DFT results

When Ga4SnS4 [Pa-3] is calculated with HSE, the calculated direct gap Eg^dir is 2.84 eV.

When TlLaSnTe3 [Imm2] is calculated with r2SCAN+rVV10, the density is 6.65 g/cm³, the energy relative to competing phases is 35 meV/atom and the cohesive energy is 3.87 eV atom⁻¹.

When Li2B2O5 [C2] is calculated with r2SCAN+rVV10, the net magnetization is 0.00 μ_B/atom.

When BaAg2Bi2 [I4/mmm] is calculated with r2SCAN, from the Fermi surface, the mean plasma frequency is 3.42 eV.